Calculated properties

CeKO2 [R-3m, no. 166] by r2SCAN+U → mean Bader charge (K) 0.81 e, mean Bader charge (Ce) 2.02 e, mean Bader charge (O) -1.41 e
Cr2GaC [R-3m] by r²SCAN → mean Bader charge (Cr) 1.03 e, mean Bader charge (Ga) -0.47 e, mean Bader charge (C) -1.59 e
AlCr3B4 [Pmmm, no. 47] by r²SCAN → mean Bader charge (Cr) 0.64 e, mean Bader charge (Al) 1.63 e, mean Bader charge (B) -0.88 e
Sc3CoRh2 [P4/mmm] by r²SCAN → mean Bader charge (Sc) 1.52 e, mean Bader charge (Co) -1.38 e, mean Bader charge (Rh) -1.59 e
InBiO3 [R-3, no. 148] by r²SCAN → mean Bader charge (Bi) 1.92 e, mean Bader charge (In) 1.93 e, mean Bader charge (O) -1.28 e
C12H8N4NiO2 [P21/c, no. 14] by r2SCAN+rVV10 → mean Bader charge (Ni) 1.27 e, mean Bader charge (C) 0.41 e, mean Bader charge (O) -1.22 e, mean Bader charge (N) -1.10 e, mean Bader charge (H) 0.08 e
NbCoAs2 [Pnma] by r²SCAN → mean Bader charge (Nb) 1.23 e, mean Bader charge (Co) 0.08 e, mean Bader charge (As) -0.66 e
PaNiPb2S5 [Cmc21, no. 36] by r²SCAN → mean Bader charge (Pb) 1.12 e, mean Bader charge (Ni) 0.54 e, mean Bader charge (Pa) 2.27 e, mean Bader charge (S) -1.01 e
C14H14Br2O2Se [P-1, no. 2] by r2SCAN+rVV10 → mean Bader charge (C) 0.10 e, mean Bader charge (H) 0.07 e, mean Bader charge (O) -1.16 e, mean Bader charge (Se) 0.80 e, mean Bader charge (Br) -0.43 e
Ag3CsBr6 [P1, no. 1] by r2SCAN+rVV10 → mean Bader charge (Cs) 0.85 e, mean Bader charge (Ag) 0.61 e, mean Bader charge (Br) -0.44 e
U8ThO18 [P-1, no. 2] by r2SCAN+U → mean Bader charge (Th) 2.77 e, mean Bader charge (U) 2.63 e, mean Bader charge (O) -1.32 e
ZnPt4 [I4/m, no. 87] by r²SCAN → mean Bader charge (Pt) -0.19 e, mean Bader charge (Zn) 0.77 e
C10H10Cl2CoN2O2 [C2/c, no. 15] by r2SCAN+rVV10 → mean Bader charge (N) -1.37 e, mean Bader charge (H) 0.19 e, mean Bader charge (Co) 1.27 e, mean Bader charge (C) 0.35 e, mean Bader charge (O) -1.24 e, mean Bader charge (Cl) -0.71 e
PtCoFe2 [P4/mmm, no. 123] by r²SCAN → mean Bader charge (Fe) 0.52 e, mean Bader charge (Co) -0.23 e, mean Bader charge (Pt) -0.81 e
Al2MnTa3C [Fd-3m, no. 227] by r²SCAN → mean Bader charge (Ta) 0.90 e, mean Bader charge (Mn) -1.70 e, mean Bader charge (Al) 0.55 e, mean Bader charge (C) -2.08 e
InHg7S6Cl5 [P-1, no. 2] by r2SCAN+rVV10 → mean Bader charge (Hg) 0.65 e, mean Bader charge (In) 1.64 e, mean Bader charge (S) -0.49 e, mean Bader charge (Cl) -0.66 e
La8Co3Ir [Cm] by r²SCAN → mean Bader charge (La) 0.81 e, mean Bader charge (Co) -1.50 e, mean Bader charge (Ir) -2.01 e
P4N4Br8 [P42/n, no. 86] by r2SCAN+rVV10 → mean Bader charge (P) 2.75 e, mean Bader charge (N) -2.12 e, mean Bader charge (Br) -0.31 e
Cd2K3SbO6 [C2/m, no. 12] by r²SCAN → mean Bader charge (K) 0.82 e, mean Bader charge (Cd) 1.25 e, mean Bader charge (Sb) 2.93 e, mean Bader charge (O) -1.32 e
BiAuPtBaSb [P21/m, no. 11] by r2SCAN+rVV10 → mean Bader charge (Ba) 1.33 e, mean Bader charge (Pt) -1.08 e, mean Bader charge (Au) -0.66 e, mean Bader charge (Bi) 0.30 e, mean Bader charge (Sb) 0.11 e
Ga4IrRh3La2 [P-4m2, no. 115] by r²SCAN → mean Bader charge (La) 1.61 e, mean Bader charge (Rh) -0.80 e, mean Bader charge (Ir) -1.17 e, mean Bader charge (Ga) 0.09 e
PuCdRbTe3 [Cmcm, no. 63] by r2SCAN+rVV10 → mean Bader charge (Rb) 0.81 e, mean Bader charge (Cd) 0.46 e, mean Bader charge (Pu) 1.60 e, mean Bader charge (Te) -0.95 e
RhZr4Hf [C2/m, no. 12] by r²SCAN → mean Bader charge (Hf) 0.54 e, mean Bader charge (Zr) 0.45 e, mean Bader charge (Rh) -2.36 e
Ca2Au7Ga [P-4m2] by r²SCAN → mean Bader charge (Ca) 1.49 e, mean Bader charge (Au) -0.51 e, mean Bader charge (Ga) 0.59 e
SnY4GeC [Cmcm, no. 63] by r²SCAN → mean Bader charge (Y) 1.67 e, mean Bader charge (Sn) -2.20 e, mean Bader charge (Ge) -2.22 e, mean Bader charge (C) -2.27 e
C13H9FN2O4 [P21, no. 4] by r2SCAN+rVV10 → mean Bader charge (C) 0.52 e, mean Bader charge (H) 0.13 e, mean Bader charge (O) -1.20 e, mean Bader charge (N) -1.27 e, mean Bader charge (F) -0.67 e
YGdO2 [P63/mmc, no. 194] by r²SCAN → mean Bader charge (Gd) 0.77 e, mean Bader charge (Y) 2.20 e, mean Bader charge (O) -1.48 e
La4IrTeSe2 [P2/m] by r2SCAN+rVV10 → mean Bader charge (La) 1.55 e, mean Bader charge (Ir) -2.07 e, mean Bader charge (Te) -1.34 e, mean Bader charge (Se) -1.40 e
Al5Ni2Zr [I4/mmm, no. 139] by r²SCAN → mean Bader charge (Zr) 0.84 e, mean Bader charge (Ni) -2.33 e, mean Bader charge (Al) 0.76 e
FeGdCsO3 [P21/m, no. 11] by r2SCAN+U → mean Bader charge (Cs) 0.84 e, mean Bader charge (Gd) 2.06 e, mean Bader charge (Fe) 1.27 e, mean Bader charge (O) -1.39 e
Sn3InNi4Y2 [P-4m2, no. 115] by r²SCAN → mean Bader charge (Y) 1.74 e, mean Bader charge (Ni) -0.68 e, mean Bader charge (In) 0.02 e, mean Bader charge (Sn) -0.26 e
SnPd6Ca12 [Im-3, no. 204] by r²SCAN → mean Bader charge (Ca) 1.23 e, mean Bader charge (Pd) -1.94 e, mean Bader charge (Sn) -2.80 e